First-principles data

With SevenNet-0 (machine-learned potential), we obtain for Zr3TaMo8 in #160 an E_f of -0.2 eV/atom.
Calculations on SrMgGa4 in P6/mmm with PET-OMAD-S (machine-learned potential) yield an E_f of -0.3 eV/atom.
With PET-MAD-S 1.6+D3(BJ) (machine-learned potential), we obtain for CsRbLiSb in #11 an E_f of -0.6 eV/atom.
With AM05, we obtain for LiAl2B6 in #191 an E_f of -0.1 eV/atom.
Calculations on CoCuBi in #216 with HSE (remark: doubtful: it includes the strain energy of another functional's geometry) yield an E_f of 0.3 eV/atom.
With GGA-PBEsol, we obtain for Cu2MnF6 in #12 an E_f of -1.8 eV/atom.
Calculations on NbMo2O6 in #136 with OFR2 (remark: doubtful: it includes the strain energy of another functional's geometry) yield an E_f of -2.2 eV/atom.
With GGA-PBEsol, we obtain for Li2PdSe2 in #36 an E_f of -0.8 eV/atom.
With PET-MAD-S 1.6 (machine-learned potential), we obtain for HgAsP in #5 (remark: doubtful: it relaxed to a cell whose proportions differ from the given one's by over 8%) an E_f of 0.1 eV/atom.
Calculations on Sr2Pd4ZnSi3 in #115 with LAK (remark: doubtful: it includes the strain energy of another functional's geometry) yield an E_f of -0.6 eV/atom.
Calculations on RnF3 in #14 with vdW-DF-cx (remark: doubtful: it includes the strain energy of another functional's geometry) yield an E_f of -1.0 eV/atom.
Calculations on Cs2CrF2I4 in #139 with BEEF-vdW yield an E_f of -1.6 eV/atom.